According to r²SCAN+rVV10, GaMgCl3 in R3c, No. 161 has a total magnetic moment per atom of 0.00 μ_B/atom.